{"formula": "rhombohedral Ti4Zr2C5", "sg": "R-3m, no. 166", "xc": "r²SCAN", "electronic DOS in a window of about ±0.4 eV centered on the Fermi energy [states/eV per atom]": 0.468}
{"formula": "tetragonal RuPtNi2Al4(110) slab", "sg": "P4mm, no. 99", "case": "10.6 Å film", "xc": "optB86b-vdW", "electronic DOS in a window of about ±0.2 eV centered on the Fermi energy [states/eV per atom]": 0.448}
{"formula": "tetragonal Cs2AgCl7(010) slab", "sg": "I4/mmm, no. 139", "case": "15.1 Å film", "xc": "r2SCAN+D4", "electron affinity χ [eV]": 6.19}
{"formula": "Co2AuS4", "sg": "I41/amd", "xc": "LDA", "electronic DOS in a window of about ±0.4 eV centered on the Fermi energy [states/eV per atom]": 0.491}
{"formula": "monoclinic Sn2OF5", "sg": "C2/m, no. 12", "case": "Br_O defect, 1 in 4", "xc": "r²SCAN", "ΔE_sub [eV]": 4.70}
{"formula": "orthorhombic In4NAs3", "sg": "Amm2, no. 38", "case": "neutral In_As defect (site 1 of 2), 32-atom cell, from the pure elements", "xc": "LDA", "remark": "doubtful: it includes the strain energy of another functional's geometry", "E_f [eV]": 1.21}
{"formula": "monoclinic Cd5STe4", "sg": "Cm, no. 8", "case": "Sb_Te defect (site 2 of 2), 1 in 12", "xc": "LDA", "calculated E_gap (HOMO-LUMO) [eV]": 0.000}
{"formula": "orthorhombic La5YIn6", "sg": "Immm, no. 71", "xc": "PET-OMat-S (machine-learned potential)", "bulk modulus K [GPa]": 48}